| formula | space group | system | method | remark | result |
|---|---|---|---|---|---|
| SrPd2As2 | I4/mmm, No. 139 | neutral Sr vacancy, 25-atom cell, chemical potentials of the pure elements | DFT (PBEsol) | doubtful: it includes the strain energy of another functional's geometry | ΔEf 3.87 eV |
| Al6WO12 | R-3 | - | MACE-MPA-0 (machine-learned potential) | - | c44 134.9 GPa; maximum phonon frequency at Γ (simulation cell) 843.9 1/cm; Poisson's ratio νH in the Hill approximation 0.286; aggregate compressional wave velocity VP 8.360 km s⁻¹; S-wave velocity of the polycrystalline material 4.576 km s⁻¹; ΘD (elastic) 721.3 K |
| Cs2SnBr2I4 | Imm2 | - | PET-OMat-S (machine-learned potential) | without LO-TO splitting | highest optical phonon frequency at Γ 176 1/cm |
| α-NaS | P-62m | (10-10) surface, 4.4 Å film | HSE06 hybrid DFT | - | electron affinity χ 1.88 eV |
| TiMo3Se3Te5 | P3m1, No. 156 | Bi substituting for Se (site 3 of 3), 1 out of 9 | rev-vdW-DF2 | - | substitution energy 1.71 eV |
| (110)-oriented Heusler LiPd2Ga surface | - | 6.3-Å-thick slab | DFT (PBEsol) | - | average distance from each atom to its closest neighbor 2.516 Å; separation of the film's two opposite outermost atomic planes 5.087 Å; minimum interatomic distance 2.421 Å |
| TaMo2N3 | Pmm2, No. 25 | Nb substituting for Ta, doped with 12.5% niobium | DFT (PBEsol) | - | N(E) within ~0.4 eV of EF 0.436 states/eV per atom |
| TiSi2-type TiGe2 | - | - | DFT (PBEsol) | - | ΔHf -0.52 eV atom⁻¹ |
| LiInSe2 | Pna21 | - | PET-OMAD-S (machine-learned potential) | - | ΔHf -0.84 eV atom⁻¹ |
| (10-10)-oriented AuCuSn2 surface | P-3m1, No. 164 | 14.9-Å-thick slab | rev-vdW-DF2 | - | N(E) within ~0.2 eV of EF 0.415 states/eV per atom |
| AlN | - | neutral interstitial Li atom, 36-atom host supercell | DFT (PBE) | - | largest host-atom relaxation distance 0.127 Å |
| (11-20)-oriented CdHgTe2 surface | P3m1, No. 156 | 9.2-Å-thick slab | DFT (PBEsol) | - | VBM depth below vacuum 5.22 eV |
| (11-20)-oriented Zn2SSe surface | R3m, No. 160 | 5.9-Å-thick slab | HSE06@PBE | - | VBM depth below vacuum 6.60 eV |
| Al4Sb3Bi | P-4m2 | - | HSE06@PBE | - | calculated VBM–CBM gap 1.39 eV |
| GeSi3 | P-4m2, No. 115 | neutral Ge on the Si site (next to 4 Si), 32-site supercell, μ_Ge at the Ge-rich limit | DFT (PBEsol) | - | ΔEf 0.07 eV |
| Ru2Pt | Immm, No. 71 | - | DFT (PBEsol) | - | N(E) within ~0.2 eV of EF 0.782 states/eV per atom; Fermi velocity averaged over the Fermi surface 5.039 10⁵ m/s |